First-principles data

1. Rh₂Au₃Zn₄ (P3̄m1), (101̄0) surface plane, 3.7 Å film: DFT (PBEsol) vacuum work function 4.69 eV
2. LiTaCoGa (F4̄3m), (110) surface plane, 8.3 Å film: r²SCAN+rVV10 vacuum work function 3.44 eV
3. TiHg, (101) thin film, about 14 Å thick, with Cd for the outermost Hg: HSE06 hybrid DFT (remark: doubtful) vacuum work function 4.47 eV
4. Au₃Ag₂In (P6̄m2), (112̄0) surface plane, 5.9 Å film: DFT (PBEsol) (remark: doubtful: the cells may differ in a second way, such as a distortion that only some of them made, so their differences needn't come from the stated change) vacuum work function 4.64 eV
5. YPdAs, (100) film, about 14 Å thick (on the ordered crystal's own axes), with Lu for the outermost Y: r2SCAN meta-GGA vacuum work function 2.69 eV
6. TiV₄Pt₅ (P4/mmm), (110) surface plane, 3.8 Å film: HSE06 hybrid DFT vacuum work function 4.62 eV
7. Nb₂WS₄Se₂, point defect Sb_Se in a sheet, 1 in 8: HSE06 hybrid DFT (remark: doubtful) vacuum work function 6.02 eV
8. CaZr4Zn5 (P4/mmm), (101) surface, 6.6 Å film: AM05 vacuum work function 2.90 eV
9. Ca₄Ag₂InGa (R3̄m), (112̄0) surface plane, 7.8 Å film: DFT-LDA vacuum work function 2.89 eV
10. HfTi₂VO₈, (001) thin film, about 10 Å thick (on the ordered crystal's own axes), with Se for the outermost O: r2SCAN meta-GGA vacuum work function 5.67 eV
11. MgPd₂Ga (Fm3̄m), (110) surface plane, 4.4 Å film: r2SCAN meta-GGA (remark: doubtful) vacuum work function 4.08 eV
12. Hf₂WTiO₈ (Imm2), (010) surface plane, 10.1 Å film: DFT-LDA (remark: doubtful) vacuum work function 4.15 eV